formula; case; theory; remark; segregation energy of the defect from the CoSi lattice interior (negative = trapped at the boundary) [eV]
diffusion of the Si vacancy along the coincidence interface of B20 CoSi(001) with N-terminated TiN(111); domain-matched at 6:15 surface unit cells, 0° twist, TiN carrying strains of 1.5% and -2.4%; RPBE; "the same calculation in r2SCAN missed its lab check; an idealized interface; not relaxed in its magnetic state; the interface was relaxed in a higher electronic state"; -0.95